{"formula": "NaTl-type LiZn", "sg": "Fd-3m, cubic", "xc": "PBEsol", "ΔHf [eV atom⁻¹]": -0.18}
{"formula": "Mg2Zn3O5", "sg": "Cm", "xc": "PBE+D3(BJ)", "remark": "doubtful: the cell isn't fully relaxed", "ΔHf [eV atom⁻¹]": -1.87}